At the hybrid DFT (HSE06) level, CGaTi3 [Pm-3m] shows a lowest optical phonon at the zone centre (negative if imaginary) of 168.0 cm⁻¹.
According to MACE-MPA-0 (machine-learned potential), GaSbSc2 [Cmcm] has a lowest optical phonon at the zone centre (negative if imaginary) of 50.43 cm⁻¹.
According to rVV10, C6H2F4 [P21/c] (at 4 GPa) has a lowest optical phonon at the zone centre (negative if imaginary) of 54.49 cm⁻¹.
At the DFT-PBEsol level, C2InV5 [Immm] shows a lowest optical phonon at the zone centre (negative if imaginary) of 147.2 cm⁻¹.
At the DFT-PBEsol level, AgCl5Mg2 [Cmcm] shows a lowest optical phonon at the zone centre (negative if imaginary) of -51.15 cm⁻¹, a mean electronic relative permittivity of 3.334 and a long-wavelength refractive index (mean over directions) of 1.826.
According to vdW-DF-cx, NbSbTi [I4mm] has a lowest optical phonon at the zone centre (negative if imaginary) of 173.7 cm⁻¹.
At the MACE-MPA-0 (machine-learned potential) level, LaCuGe [P-6m2] (-0.75% biaxial strain in the (0001) plane) shows a lowest optical phonon at the zone centre (negative if imaginary) of 92.97 cm⁻¹.
According to DFT-PBEsol, Mg5RhAg [P4/mmm] has a lowest optical phonon at the zone centre (negative if imaginary) of 76.45 cm⁻¹.
According to SevenNet-0 (machine-learned potential), AgCuNi12Rh2 [Cmmm] has a lowest optical phonon at the zone centre (negative if imaginary) of 65.25 cm⁻¹.
At the DFT (r2SCAN) level, FePdPt2 [Pmmm] shows a lowest optical phonon at the zone centre (negative if imaginary) of 78.30 cm⁻¹.
At the PET-OMat-S (machine-learned potential) level, CuH6PbTi [F-43m] shows a lowest optical phonon at the zone centre (negative if imaginary) of 90.86 cm⁻¹.
At the PET-OMat-S (machine-learned potential) level, BiS3Y4 [I4/mmm] shows a lowest optical phonon at the zone centre (negative if imaginary) of 49.27 cm⁻¹.